At the HSE06 level, a neutral As vacancy defect (Vac(As)) (site 1 of 6) in As₆Ga₈PSb (space group Pm) (32-atom cell) shows a computed gap between the highest occupied and lowest unoccupied levels of 0.000 eV. According to HSE06, neutral Ti on the Mn site (Ti(Mn)) in Mn₂S₆Ti (space group P-3m1) (36-atom cell) has a computed gap between the highest occupied and lowest unoccupied levels of 0.193 eV, a total spin magnetic moment of the cell of 21 Bohr magnetons and a maximum site-projected spin moment of 3.292 Bohr magnetons. At the r²SCAN level, a neutral Ga vacancy defect (Vac(Ga)) in Ga₂In₃N₅ (space group Imm2) (30-atom cell) (remark: doubtful: the cell may not be fully relaxed) shows a computed gap between the highest occupied and lowest unoccupied levels of 0.123 eV. According to HSE12, trititanium aluminide (space group P6₃/mmc) has a computed gap between the highest occupied and lowest unoccupied levels of 0.000 eV.